Task: estimate the DFT-PBE result for HfZr3O8 (space group P1) (-3% strain applied along the [001] axis).
Answer: longest center-to-vertex distance in the Hf coordination polyhedron 2.229 Å and mean strain normal to the load axis 0.608 %